First-principles data

Within DFT-r2SCAN, C_Si at the C core of the basal 90° Shockley partial in SiC (P6₃mc, hexagonal) (4H polytype, Burgers vector 1/3⟨1-100⟩, line along ⟨11-20⟩, glide plane (0001), core structure: glide set, with the single-period reconstruction, one defect per 12.3 Å of line) is found to have a nearest-neighbor distance of C in bulk, q = 0 of 1.67 Å, a q_Löwdin(C), bulk, defect charge 0 of 0.11 e and a bulk defect relaxation volume (q = 0) of -9.8 Å3.